formula; symmetry; system; theory; result; experimental value
orthorhombic N6Nb3Ta2Zr; Amm2; O substituting for N (ON) (next to 3 Nb, 2 Ta and 1 Zr), 16.7% O-doped; DFT-PBE; "lattice parameter a 5.642 angstrom; b 3.006 angstrom; length of lattice vector c 15.59 angstrom; average distance from the dopant site to its 6 nearest neighbors 2.282 angstrom; change in average atomic volume 0.831 %"; -
Mg2SnGeO6; R3; -; DFT-PBE; "lattice parameter a 5.181 angstrom; length of lattice vector c 13.92 angstrom"; -
monoclinic Al4O8Si; C2/m; -; DFT-PBE; "lattice parameter a 11.90 angstrom; b 2.884 angstrom; length of lattice vector c 9.116 angstrom"; -
hexagonal MoN2; P6_3/mmc; vanadium substituting for Mo, sublattice concentration 1/8; DFT-PBEsol; "lattice parameter a 2.878 angstrom; length of lattice vector c 7.686 angstrom; average distance from the dopant site to its 6 nearest neighbors 2.034 angstrom; change in average atomic volume -1.344 %"; -
Sn2S3Se; C2/m; As substituting for S (site 2 of 3), 16.7% As; PBE+D3(BJ); "lattice parameter a 24.79 angstrom; b 3.691 angstrom; length of lattice vector c 6.385 angstrom; average distance from the dopant site to its 3 nearest neighbors 2.754 angstrom; change in average atomic volume 0.934 %"; -
HfTiGeSi3; C2; -; DFT-r2SCAN; "lattice parameter a 4.960 angstrom; b 8.526 angstrom; length of lattice vector c 5.041 angstrom; crystal density 6.857 g cm⁻³; mean nearest-neighbour distance 2.603 angstrom; average distance between Hf and its 10 nearest neighbours 2.768 angstrom"; -
epsilon-Cu3Sn; Pmmn; Ag substituting for Cu (AgCu) (site 1 of 2), 16.7% Ag-doped; DFT-PBEsol; "lattice parameter a 4.314 angstrom; b 5.684 angstrom; length of lattice vector c 4.774 angstrom; average distance from the dopant site to its 12 nearest neighbors 2.807 angstrom; change in average atomic volume 5.640 %"; -
orthorhombic CoMoSi; Pnma; -; DFT-PBE; "lattice parameter a 6.043 angstrom; b 3.625 angstrom; length of lattice vector c 6.917 angstrom; crystal density 8.019 g cm⁻³; mean nearest-neighbour distance 2.354 angstrom; shortest interatomic distance 2.264 angstrom"; -
B20 FeSi; -; -; DFT-PBE; "lattice parameter a 4.464 angstrom; crystal density 6.267 g cm⁻³; mean nearest-neighbour distance 2.286 angstrom; shortest interatomic distance 2.286 angstrom"; a = 4.488 Å (cubic), density 6.1 g/cm³ (300 K)
orthorhombic CoNiSi2; Pmc2_1; -; DFT-PBEsol; "lattice parameter a 3.095 angstrom; b 5.757 angstrom; length of lattice vector c 5.201 angstrom; crystal density 6.228 g cm⁻³; mean nearest-neighbour distance 2.256 angstrom; shortest interatomic distance 2.240 angstrom"; -
rhombohedral perovskite Br3CsGe; -; Al substituting for Ge (AlGe), sublattice concentration 1/7; DFT-PBEsol; "lattice parameter a 7.741 angstrom; length of lattice vector c 9.465 angstrom; average distance from the dopant site to its 6 nearest neighbors 2.596 angstrom; change in average atomic volume -1.881 %"; -
K2LiAgS2; P-4m2; Na substituting for K, 1 in 8; DFT-PBE; "lattice parameter a 4.322 angstrom; length of lattice vector c 7.387 angstrom; average distance from the dopant site to its 9 nearest neighbors 3.129 angstrom; change in average atomic volume -1.486 %"; -